Calculated properties

1. Y₂AgGa₈ (P4/mmm): r2SCAN ε2^inter(3 eV) 14, ε2^inter(5 eV) 5.7